r²SCAN predicts that bismuth in place of an tantalum atom in amorphous Ta50Si20N30 (sample mean, one value per site) (remark: not checked against measurements; a learned potential made the glass; some hops end in hardly any well; only 2 sites gave a value; sites were chosen for an easy hop of the host's atom) has a barrier to hop into a neighbouring Ta vacancy of 0.34 eV.